DFT results

| Formula | Space group | Theory | Result |
|---|---|---|---|
| C9H15N9OZn | Cc, #9 | r2SCAN+rVV10 | magnitude of the O quadrupole coupling constant 7.87 MHz; highest pure quadrupole resonance frequency of oxygen 2.22 MHz |
| C8H8N2O2 | P-1, #2 | r2SCAN+rVV10 | n-type DOS effective mass 7.9 m_0; NC (300 K) 5.5e+20 cm⁻³; energy separation between the two lowest conduction bands 0.06 eV; hole effective mass mh* 17 m_0; mh* (DOS) 18 m_0; valence band effective density of states Nv at 300 K 1.9e+21 cm⁻³ |